DFT results

compound, space group, case, functional, remark, result
V2Te, "P4/nmm, No. 129", "point defect P(Te), 1 of 8 replaced", r2SCAN+D3(BJ), -, electronic density of states near the Fermi level (within about 0.4 eV) 0.776 states/eV per atom
MnLaF5, "C2/c, No. 15", "point defect Fe(Mn), 1 of 4 replaced", r²SCAN, not the ground state, M_tot per cell 19 Bohr magnetons; maximum atom-resolved spin moment 4.380 Bohr magnetons
Sn2Pb5Se7, "C2/m, No. 12", "point defect I(Se) (site 4 of 4), 1 of 14 replaced", DFT-LDA, doubtful, substitutional energy 0.18 eV
TaHf2SSe5, -, "point defect Nb(Ta) in a sheet, 1 of 5 replaced", BEEF-vdW, doubtful: it includes the strain energy of another functional's geometry, substitutional energy -0.25 eV